According to HSE06, zircon ScVO$_4$ has a formation enthalpy of -3.05 eV per atom. According to r2SCAN, intermetallic In$_3$HfRh$_8$ in #156 has a formation enthalpy of -0.28 eV per atom. According to SCAN, magnesium scandium sulfide (MgScS$_2$) in #166 has a formation enthalpy of -1.82 eV per atom. At the optB88-vdW level, Ta2TiSi3C6 in P3m1 (remark: doubtful: it includes the strain energy of another functional's geometry) shows a formation enthalpy of -0.10 eV per atom.